Simulation summary

Q: What does HSE06 on r2SCAN geometries give for Cu interstitial at the B-core 30° Shockley partial dislocation in boron monophosphide (BP) (F-43m) (Burgers vector 1/6⟨112⟩, line along ⟨110⟩, glide plane (111), core structure: glide set, with its core atoms paired along the line, one defect per 12.8 Å of line) (remark: the same calculation in r2SCAN missed its lab check in Si; includes the potential of a charged line, which depends on the cell)?
A: The defect–dislocation interaction energy, attraction counted as positive, Fermi energy 0.16 eV above the valence band edge is 2.04 eV and the defect–dislocation interaction energy, attraction counted as positive, Fermi energy 1.69 eV above the valence band edge is 2.04 eV.

Task: estimate the rev-vdW-DF2 result for an ordered monolayer of the alkyne C14H26 (R-C≡CH → RCC* + ½ H2, R = dodecyl) on bare (111)-oriented aluminum surface (surface density 4.84 molecules per nm², 1 in each cell).
Answer: count of tail torsion angles in the gauche state 0 per cell, average number of bonds to the surface 2 per molecule and average adsorbate–substrate bond length d(C–Al) 2.17 Å